DFT results

## gaseous RuCl⁻, quintet, anion of: ruthenium monochloride
ωB97M-V//ωB97X-D3(BJ) results
remark: the triplet is spin-contaminated, so the true gap may differ much
electronic energy of the triplet relative to the quintet: 0.17 eV

## Ag_2 cluster on H-terminated 4H-SiC(0001) (one H per top-layer Si atom), lowest-energy isomer identified, without surface reaction
HSE06+D3(BJ)//r²SCAN+rVV10 results
remark: the same calculation in r2SCAN+rVV10 missed its lab check
binding energy per atom against isolated adatoms (positive if bound): 0.74 eV
energy to detach one atom as an isolated adatom: 1.47 eV
binding energy per atom against free atoms (positive if bound): 1.12 eV

## amorphous InGaZnO4 quenched at 270 K/ps, In atom (neighbours O at 2.09, 2.12, 2.13, 2.22, 2.41 and 2.56 Å; nearest metal Zn at 3.19 Å; 3.37 Å from the defect) at an O vacancy (charge +2; the missing O was bonded to 1 In, 1 Ga and 2 Zn; nearest metals Zn at 1.6 Å, In at 2.3 Å, Zn at 2.3 Å, Ga at 2.7 Å and In at 3.4 Å)
LAK ΔSCF on r²SCAN geometries results
remark: not checked against measurements; a learned potential made the glass; without the cell's charged background, about 0.2 eV higher per unit of positive charge
core-level In 3d binding-energy shift (relative to its element's mean in the defect-free film): 0.59 eV

## Lu-substituted Ga0.75Sc0.25N in the zinc blende structure, with a Lu cation site fraction of 12.5%, no applied stress, one SQS realization with cell contents Ga30Sc12Lu6N48
HSE06 on r²SCAN+rVV10 geometries results
remark: not checked against measurements
energy relative to the wurtzite phase: 78.4 meV per formula unit

## unsupported 8-cation-layer (100) slab cleaved from ferroelectric o-ZrO2 (Pca21), in-plane variable-cell relaxation, area A taken as cut, bare surfaces, polar axis ∥ [001]
HSE06 on r²SCAN+rVV10 geometries results
remark: not checked against measurements; the film left that phase as it relaxed, and what it became depends on the search
excess energy per surface area (mean of both faces, relative to the crystal): 1.047 J/m²
energy relative to the bulk monoclinic (P21/c) phase: 272.9 meV per cation
magnitude of the difference between its faces' vacuum levels: 0.00 eV

## cubic nickel disilicide in No. 225, B incorporated on the Si sublattice
DFT (PBEsol) results
remark: not checked against measurements; the real crystal may never be dilute in its defects
formation energy relative to that of B's most stable site (extreme Ni-rich limit, where a native defect costs no energy): 0.00 eV
formation energy relative to that of B's most stable site (extreme Si-rich limit, where a native defect costs no energy): 1.29 eV
formation energy relative to that of B's most stable site (chemical potentials midway between their two extremes): 0.23 eV

## 2H-molybdenum disulfide in No. 194, interstitial Ar
r²SCAN+rVV10 with HSE06 band edges results
remark: a lower state may be missing
only stable charge: 0.00 e

## hexagonal tungsten carbide in No. 187, B randomly substituted for C, mean over directions with stationary atoms, defect-to-lattice-site ratio 2.9:100, or 6% of the carbon positions
LDA + Kubo-Greenwood on PBEsol geometries results
remark: not checked against measurements; over 15% unsure, as the sampled cells differ; the extrapolation to zero broadening is over 20% unsure
residual resistivity: 9.8 μΩ cm
residual resistivity per defect concentration: 3.3 μΩ cm per % of sites

## amorphous Ta2O5 with 4.7 OH/nm², reaction O-H* + MoCl5 → O-MoCl4* + HCl at a full inhibitor layer of bis(dimethylamino)dimethylsilane (bound by SiMe2(NMe2)2 + H* → SiC4H12N* + C2H7N; 3.1 per nm²), less one molecule per cell,, 1.27 nm² supercell
optB88-vdW//r²SCAN+rVV10 results
remark: not checked against measurements; one patch of a glass that a learned potential made; other bonds change too; the slab has a lower form
reaction energy (from the separated reactants to the separated products): -1.03 eV

## amorphous In-Ga-Zn oxide (In:Ga:Zn = 3:1:2), O atom (bonded to 1 In, 1 Ga and 1 Zn; 2.98 Å from the defect) at an O vacancy (charge 0; the missing O was bonded to 1 In, 1 Ga and 2 Zn; nearest metals Ga at 1.8 Å, Zn at 1.9 Å, Zn at 2.4 Å, In at 2.5 Å and In at 3.4 Å)
LAK on r²SCAN geometries results
remark: such values missed their lab check; a learned potential made the glass
quadrupole coupling C_Q of ¹⁷O: 4.28 MHz

## AlH2(CH2CHCH2) on Al/Rh-terminated RhAl(110)
rev-vdW-DF2 results
zero-point energy change on adsorption: -0.01 eV
net Bader charge on the adsorbate: 0.70 e
work function change on adsorption (one adsorbate per 1.01 nm²): -0.60 eV
highest harmonic wavenumber of the adsorbate: 3135 cm-1

## [Y(C4H4O6)(H2O)5]+ in water, dodecahedral, singlet, ligand bound by 1 alcohol OH and 2 carboxyl O, protonated at alcohol O and coordinated alcohol O; ligand, in any protonation state: L-tartrate
ωB97M-V/SMD//B3LYP-D4 with 12 explicit outer waters results
total intrinsic atomic orbital charge on the outer waters: 0.40 e

## gaseous CoCp(CO)(NMe3)
r²SCAN-D4//PBE0-D3(BJ) results
remark: a ground state's spin is unsure
energy of the singlet relative to the triplet: -10.8 kJ/mol

## gaseous HfCl4(PMe3), name: tetrachloro(trimethylphosphine)hafnium
binary-encounter-Bethe (BEB) theory on Hartree-Fock orbitals with an ωB97M-V threshold results
remark: not checked against measurements; Hartree-Fock's electronic state may differ from DFT's
total electron-impact ionization cross section at 70 eV: 27.1 Å²
total electron-impact ionization cross section at 100 eV: 26.1 Å²
total electron-impact ionization cross section at 200 eV: 20.4 Å²
total electron-impact ionization cross section at 500 eV: 11.8 Å²
total electron-impact ionization cross section at 1000 eV: 7.10 Å²

## Mo self-diffusion along the coincidence interface of Mo(110) with Ru(0001), 15:16 lattice match, 24.7° rotation, strains of 3% and 0.9% in Ru
r2SCAN meta-GGA results
remark: this method missed its lab check; an idealized interface; metastable, as the host can rebuild around the defect
formation energy of the Mo self-interstitial: 3.44 eV

## interstitial F in amorphous In-Ga-Zn oxide (In:Ga:Zn = 4:2:3), at a site where it rests at charge -1 as a fluoride ion, with F bonded to Zn at 2.14 Å, In at 2.26 Å, In at 2.30 Å, Fermi level at the conduction band minimum, against ½F2
r2SCAN meta-GGA results
remark: a learned potential made the glass; not checked against measurements; one site in one model
formation energy (charge -1): -3.43 eV